compound	space group	system	theory	remark	result
α-Al₂O₃	#167	N in an interstitial position, charge +1, spin 1, about C1 symmetry, nucleus: Al with 6 O at 1.79 to 1.99 Å, 2.4 Å from the atom with the most spin	HSE06	a lower, rearranged state exists; the ground state is unsure	²⁷Al quadrupolar coupling constant 5.34 MHz; electric field gradient asymmetry parameter 0.69; spin density integrated over the atom's Voronoi cell 0.006 electrons; atomic s spin population ρs (PAW sphere) 0.002 electrons; p-projected spin magnetization within the atom's PAW sphere 0.002 electrons; Nd↑ − Nd↓ in the atom's PAW sphere 0.003 electrons
wurtzite AlN	P63mc	vacancy of Al next to a vacancy of N, charge +1, spin 1/2, about C1 symmetry, nucleus: Al with 4 N at 1.87 to 1.89 Å, 1.88 Å from the atom with the most spin	r²SCAN on HSE06 geometries	-	²⁷Al quadrupolar coupling constant 3.23 MHz; spin density integrated over the atom's Voronoi cell 0.002 electrons
quartz (SiO₂)	#154	Cu–Al complex (Cuᵢ–Al_Si), charge +1, spin 1/2, about C1 symmetry, nucleus: Al with 4 O at 1.67 to 1.81 Å, part of the defect, 2.73 Å from the atom with the most spin	PBEsol on HSE06 geometries	the sign means little, as η is near 1	²⁷Al quadrupolar coupling constant -14.1 MHz
diamond cubic Si	#227	Al in an interstitial position, charge +2, spin 1/2, about Td symmetry, nucleus: Al with 10 Si at 2.48 to 2.77 Å, part of the defect and with the most spin	HSE06	-	²⁷Al quadrupolar coupling constant 0.00 MHz; spin density integrated over the atom's Voronoi cell 0.225 electrons; atomic s spin population ρs (PAW sphere) 0.147 electrons; p-projected spin magnetization within the atom's PAW sphere 0.011 electrons; Nd↑ − Nd↓ in the atom's PAW sphere 0.001 electrons
monoclinic HfZrO₄	#7	Al substituting for Zr, polar orthorhombic phase, Hf and Zr in alternate (001) planes, charge +1, spin 1, about C1 symmetry, nucleus: Al with 6 O at 1.90 to 2.03 Å, part of the defect, 1.95 Å from the atom with the most spin	PBEsol on HSE06 geometries	a lower, rearranged state exists	²⁷Al quadrupolar coupling constant 5.77 MHz; spin density integrated over the atom's Voronoi cell -0.011 electrons